Simulation summary

crystal  space group  system  theory  remark  result  measured
ordered HgS0.6Te0.4(11-20) surface  R3m, no. 160  6.6 Å film  DFT (PBE)  -  CBM depth below vacuum 4.48 eV  -
AsGa6P2Sb3(10-10) surface  P31m, no. 157  6.2 Å film  PET-MAD-S 1.6 (machine-learned potential)  -  E_surf 0.54 J/m2  -
LaPt2Si  R-3m, no. 166  -  DFT (PBEsol)  -  average DOS within approximately ±0.4 eV of the Fermi level 0.492 states/eV per atom  -
B5CLa  P4mm, no. 99  phosphorus-on-carbon substitution (P_C), 1 in 4  LAK  -  average DOS within approximately ±0.4 eV of the Fermi level 0.244 states/eV per atom  -
CoNiSi4  P4/nmm  (100) surface, 3.8 Å film  DFT (PBEsol)  -  E_surf 1.73 J/m2  -
Ni3Sn4(001) surface  C2/m, no. 12  5.1 Å film  PET-OMat-S (machine-learned potential)  -  E_surf 0.80 J/m2  -
Ag4Ge2Zr3  P31m, no. 157  -  WC  -  average DOS within approximately ±0.4 eV of the Fermi level 0.483 states/eV per atom  -
ordered Ge0.875Si0.125  P3m1, no. 156  -  DFT (PBE)  -  calculated energy gap between occupied and unoccupied states 0.000 eV  -
CoNiPt2Si2(11-20) surface  R3m, no. 160  3.8 Å film  DFT (PBEsol)  -  vacuum work function 4.78 eV  -
NiSi4Ti(11-20) surface  R-3m, no. 166  5.5 Å film  PET-OMat-S (machine-learned potential)  -  E_surf 1.45 J/m2  -
yttrium(III) chloride (YCl3)  C2/m, no. 12  two-dimensional (2D) nanosheet, 2 layers  rSCAN  -  ionization energy 8.71 eV  -
Al3BP4  Cm, no. 8  neutral boron vacancy defect (Vac_B), 32-atom cell  DFT (PBE)  doubtful: the moment doesn't fit the electron count, so bands are partly filled on this k-mesh  net spin magnetic moment per cell 0.830 Bohr magnetons; maximum site-projected spin moment 0.127 Bohr magnetons  -
ordered ScIn0.5Ga0.5O3  Cm, no. 8  chlorine-on-oxygen substitution (Cl_O) (next to 1 Ga), 1 in 18  DFT (PBE)  -  substitution energy 3.02 eV  -
stannite-type Cu2HgSiTe4  -  boron-on-silicon substitution (B_Si), 1 in 4  DFT (PBEsol)  -  substitution energy 1.03 eV  -
GeSb7Zr4  Pm, no. 6  neutral antimony vacancy defect (Vac_Sb) (site 2 of 7), 24-atom cell, from the pure elements  DFT-LDA  doubtful: it includes the strain energy of another functional's geometry  formation enthalpy 2.78 eV  -
Pb6SSe3Te2  Pm, no. 6  neutral sulfur on the lead site (S_Pb) (site 2 of 6), 24-atom cell  DFT (PBEsol)  -  average outward movement of the atoms coordinating the defect site 0.080 Å; greatest distance moved by any host atom 0.246 Å  -
MoSi6W2(001) surface  Immm, no. 71  14.5 Å film  DFT-LDA  -  vacuum work function 5.15 eV  -
C8MoSi7  R3m, no. 160  -  GFN1-xTB (tight binding)  -  average DOS within approximately ±0.4 eV of the Fermi level 0.124 states/eV per atom  -
rutile-type silicon dioxide  -  fluorine-on-oxygen substitution (F_O), 6.25% F  DFT (PBE)  -  a-axis lattice constant 4.315 Å; c-axis lattice parameter 2.746 Å; average distance from the dopant site to its 3 nearest neighbors 1.992 Å; change in average atomic volume 4.677 %  -
LaNbO8Si2(100) surface  I-4m2, no. 119  10.3 Å film  DFT (PBEsol)  -  ionization energy 6.97 eV  -
Al2Co(001) surface  I4/mmm, no. 139  4.1 Å film  r2SCAN meta-GGA  -  vacuum work function 3.82 eV  -
Fe3Pd2Pt(110) surface  P4/mmm, no. 123  5.8 Å film  DFT (PBEsol)  -  vacuum work function 4.59 eV  -
thallium bismuth sulfide (TlBiS2)  R-3m, no. 166  -  DFT-LDA  doubtful: the gap is so narrow that the bands may be crossed or inverted  calculated VBM–CBM gap 0.03 eV  band gap 0.4 eV
AlInGa2S6  R3  -  PET-OMat-S (machine-learned potential)  -  transverse wave speed c_T in a polycrystalline solid 2.502 km s⁻¹; Debye temperature from elastic wave velocities 311.6 K  -